{"compound": "Ba2SeS", "space_group": "P4/mmm", "method": "PW91", "remark": "doubtful: it includes the strain energy of another functional's geometry", "excess enthalpy over a mechanical mixture of Fm-3m BaS and Fm-3m BaSe [meV per atom]": 12.22}